Computed values

compound & space group & case & functional & result \\
\hline
HfPd$_8$Al$_2$ intermetallic & Immm & (001) surface plane, 18.2 Å film & PET-MAD-S 1.6 (machine-learned potential) & E$_{surf}$ 1.61 J/m2 \\
YLuO$_3$ (yttrium lutetium oxide) & R$\bar{3}$ & (0001) surface plane, 5.0 Å film & HSE06 & CBM depth below vacuum 0.98 eV \\
SrSbO$_3$ & C2/m & - & r2SCAN & average volume per atom 14.3 Å^3/atom \\
HfMoO$_4$ (hafnium molybdenum oxide) & I4$_1$/amd & neutral antisite molybdenum on the hafnium sublattice, 24-atom cell, from the pure elements & PBEsol & formation energy E$_f$ 5.22 eV \\